Sc2YN3 (space group Immm)
functional: r2SCAN
dω/dP of the highest-frequency phonon: 3.4 cm-1/GPa
−d ln ω_max/d ln V: 1.20
γ_min for phonon modes with ω ≥ 50 cm-1: 0.71
bulk modulus of elasticity: 194 GPa

ditantalum silicide (space group I4/mcm)
functional: r2SCAN
dω/dP of the highest-frequency phonon: 3.4 cm-1/GPa
−d ln ω_max/d ln V: 1.76
γ_min for phonon modes with ω ≥ 50 cm-1: 1.3
bulk modulus of elasticity: 229 GPa

Sc6TeO12 (space group R-3)
functional: r2SCAN
dω/dP of the highest-frequency phonon: 5.3 cm-1/GPa
−d ln ω_max/d ln V: 1.26
γ_min for phonon modes with ω ≥ 50 cm-1: 0.8
bulk modulus of elasticity: 178 GPa

ZnMgSe2 (space group I-42d)
functional: r²SCAN+rVV10
dω/dP of the highest-frequency phonon: 7.0 cm-1/GPa
−d ln ω_max/d ln V: 1.38
γ_min for phonon modes with ω ≥ 50 cm-1: -1.6
bulk modulus of elasticity: 59 GPa

NbZr3C4 (space group R-3m)
functional: r2SCAN
dω/dP of the highest-frequency phonon: 3.1 cm-1/GPa
−d ln ω_max/d ln V: 1.14
γ_min for phonon modes with ω ≥ 50 cm-1: 1.14
bulk modulus of elasticity: 250 GPa

TiCuSi (space group Pnma)
functional: r2SCAN
dω/dP of the highest-frequency phonon: 4.4 cm-1/GPa
−d ln ω_max/d ln V: 1.75
γ_min for phonon modes with ω ≥ 50 cm-1: 1.0
bulk modulus of elasticity: 161 GPa

Ni9Mg2Y (space group R-3m)
functional: r2SCAN
dω/dP of the highest-frequency phonon: 4.9 cm-1/GPa
−d ln ω_max/d ln V: 2.14
γ_min for phonon modes with ω ≥ 50 cm-1: -0.1
bulk modulus of elasticity: 148 GPa

D024 Pt3Hf
functional: r2SCAN
dω/dP of the highest-frequency phonon: 1.9 cm-1/GPa
−d ln ω_max/d ln V: 2.55
γ_min for phonon modes with ω ≥ 50 cm-1: 1.8
bulk modulus of elasticity: 250 GPa